Computed values

Compound  Space group  Theory  Remark  Result
ordered PdGe₀.₅Si₀.₅  P2₁  vdW-DF3-opt1  doubtful: it relaxed to a cell whose proportions differ from the given one's by over 8%  mean density of states in a window of roughly ±0.2 eV centred on E_F 0.308 states/eV per atom
TlAuCdS₂  P2/c  PET-MAD-S 1.6 (machine-learned potential)  -  average volume per atom 25.9 Å^3/atom
MgIr2Pb2  Pmmn  r²SCAN+rVV10+SOC  -  average volume per atom 20.0 Å^3/atom
Cu4Zn2SiGeSe4Te4  Amm2  BLYP+D3(BJ)  -  calculated band gap E_g 0.00 eV